Simulation summary

At the RPBE on r2SCAN geometries level, migration of the tungsten interstitial in HfB₂ (P6/mmm, No. 191) (remark: not checked against measurements) shows an energy of the true interstitial relative to the lowest-energy configuration, in which it occupies a host site of 0.77 eV.